{"compound": "Hg2SiSeS3", "space_group": "P1", "method": "PET-OMAD-S (machine-learned potential)", "min. optical phonon freq. at Γ (imag. as negative) [cm-1]": 39.20}